Simulation summary

optB88-vdW//rev-vdW-DF2 run on conversion of adsorbed CH₃C(C)CHC(CH₃)CHO and adsorbed oxygen into adsorbed CH₃C(C)CHC(CH₃)CO and adsorbed OH on Ru(0001) (remark: the same calculation in rev-vdW-DF2 missed its lab check; a lower path, on which other bonds change too, may exist) finished: ΔE‡ from the separately adsorbed reactants = 1.69 eV